Compound	Symmetry	Theory	Result
RhPd4Pt3	Pmm2	r2SCAN meta-GGA	mean atoms-in-molecules (AIM) charge on Rh 0.22 e; mean atoms-in-molecules (AIM) charge on Pd 0.08 e; mean atoms-in-molecules (AIM) charge on Pt -0.18 e
Sc4NiZnGa2	R-3m	r2SCAN meta-GGA	mean atoms-in-molecules (AIM) charge on Sc 1.45 e; mean atoms-in-molecules (AIM) charge on Ni -1.57 e; mean atoms-in-molecules (AIM) charge on Zn -1.04 e; mean atoms-in-molecules (AIM) charge on Ga -1.60 e
ordered In3.75Ga0.25Bi	P4/mmm	r2SCAN+rVV10	mean atoms-in-molecules (AIM) charge on In 0.09 e; mean atoms-in-molecules (AIM) charge on Ga -0.10 e; mean atoms-in-molecules (AIM) charge on Bi -0.30 e
PbIBr2	C2/m	r2SCAN+rVV10	mean atoms-in-molecules (AIM) charge on Pb 1.19 e; mean atoms-in-molecules (AIM) charge on I 0.00 e; mean atoms-in-molecules (AIM) charge on Br -0.60 e